DFT results

ZrO2 (001) (tetragonal zirconia type) covered by W (110) by r2SCAN+rVV10 (remark: this method failed a lab check: a work of adhesion's change between two substrates) → interfacial work of separation 2.13 J m⁻², effective work of adhesion min(W_sep, 2γ_metal) 2.13 J m⁻², equilibrium contact angle 117 °
P63/mmc PdTe(10-10) on Fd-3m ZnGa2O4(110) by r2SCAN+rVV10 → closest atomic contact across the interface 2.05 angstrom, interface dipole barrier -0.776 eV